{"formula": "bare Cu(111)", "case": "Cl atom (in ClGa; bonded to Ga) of reacted GaCl3 (split into ClGa (on Cu) and 2 × Cl (on Cu)), coverage 1.14 per nm²", "xc": "r2SCAN+rVV10", "remark": "other products may be lower", "length of the Cl–Ga bond [Å]": 2.12, "height along the surface normal, measured from the adsorbate-free slab's topmost heavy atom [Å]": 4.0}
{"formula": "bare a-InGaZnO4", "case": "Cl atom (bonded to Ga, and to In of the surface) of intact adsorbed GaCl3, areal coverage of 0.86 per square nanometer", "xc": "r2SCAN+rVV10", "remark": "one small patch, and a learned potential made the glass; partly dissociated, with a bond stretched by over 18%", "length of the Cl–Ga bond [Å]": 2.34, "adsorbate–substrate bond distance d(Cl–In) [Å]": 2.61, "height along the surface normal, measured from the adsorbate-free slab's topmost heavy atom [Å]": 0.8}